Dy2Ir2Be (space group C2/c)
functional: r2SCAN meta-GGA
formation energy from the elements: -0.8 eV atom⁻¹